Simulation summary

Compound & Space group & Case & Method & Remark & Result & lab value \\
\hline
Lu4Te3S4 & C2/m & - & PET-OMat-S (machine-learned potential) & - & K0 54 GPa & - \\
TiV2Si2C5 & P3m1 & -0.5% biaxial strain in the (0001) plane & r²SCAN & - & cell parameter a 3.135 Å; lattice parameter c 13.22 Å; crystal density 3.925 g/cm³; average distance from each atom to its closest neighbor 1.909 Å; shortest center-to-vertex distance in the C coordination polyhedron 1.860 Å; maximum first-shell bond length around carbon 2.097 Å & - \\
tungsten ditelluride & P-6m2 & - & GGA-PBEsol & doubtful: it includes the strain energy of another functional's geometry & heat of formation -0.1 eV per atom & WTe2 (Pmn21): formation enthalpy -0.131 eV/atom (single crystal, 298.15 K, fluorine combustion calorimetry) \\
Au5Co & Cmmm & on the lattice of CoPt5 & WC & - & magnetic moment per atom 0.2 Bohr magnetons per atom & - \\
Sn3Al2Pd3 & R-3m & - & PET-OMAD-S (machine-learned potential) & - & elastic modulus C44 50.66 GPa; Poisson's ratio (Voigt–Reuss–Hill average) 0.352; longitudinal sound velocity vl (polycrystalline) 4.137 km s⁻¹; transverse wave speed cT in a polycrystalline solid 1.978 km s⁻¹; Debye temperature ΘD from the average sound velocity 251.9 K & - \\
PdCo2Fe2Ni2 & Cm & R3m order with 0% unlike pairs & GGA-PBEsol & - & crystal density 9.442 g/cm³; average distance from each atom to its closest neighbor 2.464 Å & - \\
SrRhNiBiSb & P4/nmm & - & SCAN & doubtful: it includes the strain energy of another functional's geometry & heat of formation -0.6 eV per atom & - \\
AgMgRbTe2 & I-4m2 & - & DD-RSH-CAM & - & theoretical Eg 2.8 eV & - \\